[HSE06 on r2SCAN+rVV10 geometries] polar o-ZrO2 with 6.25% of the cations replaced by Ce, biaxially strained (-1%) (111) film, single Zr30Ce2O64 SQS, coherent polarization reversal, O-crossing path through Pbcm (cation planes traversed): computed band gap (at the transition state) = 4.07 eV
[LC-ωPBE-D3(BJ)/SMD//B3LYP-D4] the aqueous cleavage of the Si-N bond of SiF3-NH2 (a cluster model of silicon nitride) by water (helped by H3PO4), 3 further explicit waters, etchant at 1 mol/L, associative path (remark: this method missed its lab check; the change with temperature is unreliable; ωB97M-V's Si-N barriers are far below those from measured etch rates): log10 of the Eyring rate per bond in s⁻¹ (80 °C, 1 mol/L of etchant) = 1.9, log10 of the Eyring rate per bond in s⁻¹ (160 °C, 1 mol/L of etchant) = 4.2
[r²SCAN] diamond (carbon), complex of a substitutional boron impurity and a substitutional magnesium impurity (B_C–Mg_C), lowest-energy configuration for each charge state: transition level above valence band (+1/0) = 0.88 eV, pressure coefficient of the transition level's height above the valence band (+1/0) = 1 meV/GPa, pressure coefficient of the transition level's depth below the conduction band (+1/0) = 4 meV/GPa
[r2SCAN+rVV10] the 180° domain wall on (10-10) in wurtzite CdSe, the zigzag inversion boundary IDB* (remark: this method missed its lab check): expansion across the wall = 10 pm